Hg2CuLa [Cmcm] by DFT-PBEsol → density of states within about 0.4 eV of the Fermi level 0.643 states/eV per atom
Al5Ru3Co3Ge [Cmmm], 2 + 2 superlattice by DFT-PBEsol → density of states within about 0.4 eV of the Fermi level 0.582 states/eV per atom, spin polarisation near the Fermi level 1.12 %, largest spin moment on one atom 0.087 μB